{"formula": "I1 Pa1 S2", "sg": "Pmmn", "case": "temperature: 300 K", "xc": "r²SCAN+rVV10", "force from third-order IFCs as % of that from second-order IFCs at classical thermal displacements": 17, "percent of heat-carrying phonon scattering due to four-phonon processes": 13, "wave-like tunneling share of κL in percent": 1}
{"formula": "Lu6 O12 W1", "sg": "R-3", "xc": "r²SCAN", "hole Fröhlich coupling constant": 4.88, "binding energy of the hole polaron [meV]": 347, "average energy of the polar longitudinal-optic modes [meV]": 66}
{"formula": "As2 Be1", "sg": "P2_1/c", "xc": "r²SCAN with spin–orbit coupling", "remark": "The undoped crystal's own electrons and holes change the coefficient by 10 μV/K or more up to 10¹⁸ per cm³ at 900 K, and the second set's often at heavier doping and lower temperature too. Those values hang on the gap, and on giving electrons and holes the same relaxation time. r2SCAN usually makes a gap too narrow. HSE06 gives these bands a gap of 1.40 eV", "intrinsic σ/τ at 600 K [×10¹⁸ per Ω m s]": 0.00077, "intrinsic σ/τ at 900 K [×10¹⁸ per Ω m s]": 0.033}
{"formula": "Cs3 I9 Y2", "sg": "P6_3/mmc", "xc": "r²SCAN+rVV10", "remark": "has imaginary modes; without LO-TO splitting", "maximum zone-center phonon frequency (no LO-TO splitting) [cm⁻¹]": 201}
{"formula": "Bi1 Ca1 Cl1 O2", "sg": "P2_1/m", "xc": "r²SCAN", "average self-force constant of Ca [N/m]": 118, "average self-force constant of Bi [N/m]": 259, "average self-force constant of O [N/m]": 167, "average self-force constant of Cl [N/m]": 40}
{"formula": "TeSe3O9", "sg": "Cc", "case": "electrons", "xc": "r²SCAN with spin–orbit coupling", "S (600 K, doping 1e+18 cm⁻³) [μV/K]": -694, "S (600 K, doping 1e+19 cm⁻³) [μV/K]": -496, "S (600 K, doping 1e+20 cm⁻³) [μV/K]": -298, "S (600 K, doping 1e+21 cm⁻³) [μV/K]": -104}
{"formula": "cryolite-type sodium hexafluorogallate", "xc": "r²SCAN", "formation energy from the elements [eV atom⁻¹]": -3.02}
{"formula": "Ba3 Ca1 O6 Pd1", "sg": "R-3c", "xc": "r²SCAN", "average self-force constant of Ba [N/m]": 109, "average self-force constant of Ca [N/m]": 166, "average self-force constant of Pd [N/m]": 504, "average self-force constant of O [N/m]": 135}
{"formula": "Ag1 O6 Se2 Sr1", "sg": "C2/c", "case": "temperature: 300 K", "xc": "r²SCAN", "median heat-carrier MFP [nm]": 16, "median heat-carrier speed [km s⁻¹]": 1.9, "median lifetime of heat-carrying phonons [ps]": 6.8}
{"formula": "Ti2Ru3As2", "sg": "R3m", "xc": "r²SCAN", "rms vibrational amplitude of titanium along a single axis at T = 298 K [Å]": 0.062, "rms vibrational amplitude of ruthenium along a single axis at T = 298 K [Å]": 0.056, "rms vibrational amplitude of arsenic along a single axis at T = 298 K [Å]": 0.064}
{"formula": "Au1 O1 Rb1", "sg": "I4/mmm", "xc": "r²SCAN", "high-frequency dielectric constant": 3.68, "ionic permittivity": 2.75, "refractive index (RI)": 1.92, "optical anisotropy Δn": 0.249, "sub-bandgap reflectance": 0.099, "electronic polarizability [Å³ per formula unit]": 8.14}
{"formula": "BCAO (BaCo2(AsO4)2)", "sg": "R-3", "xc": "r²SCAN+U", "average self-force constant of Ba [N/m]": 57, "average self-force constant of Co [N/m]": 186, "average self-force constant of As [N/m]": 764, "average self-force constant of O [N/m]": 248}